First-principles data

[ωB97M-V/SMD//B3LYP-D4] the first transition state in the aqueous cleavage of the Al-Sb bond of Al(OH)2(H2O)-SbH2 (a cluster model of AlSb) by OH⁻, 3 further explicit waters, etchant at 1 mol/L, hydrolysis; at this point: Al-Sb breaks: bond order (Wiberg) of the Al–Sb linkage to the departing fragment = 0.24, charge of the central Al in Knizia's intrinsic atomic orbital scheme = 1.44 e, partial charge on the leaving antimony from intrinsic atomic orbital analysis = -0.51 e
[ωB97M-V/SMD//B3LYP-D4] the second transition state in the aqueous cleavage of the Al-Sb bond of Al(OH)2(H2O)-SbH2 (a cluster model of AlSb) by H3PO4, 3 further explicit waters, etchant at 1 mol/L, a path on which the metal first binds the new group; at this point: Al-Sb breaks: bond order (Wiberg) of the Al–Sb linkage to the departing fragment = 0.26, charge of the central Al in Knizia's intrinsic atomic orbital scheme = 1.50 e, partial charge on the leaving antimony from intrinsic atomic orbital analysis = -0.45 e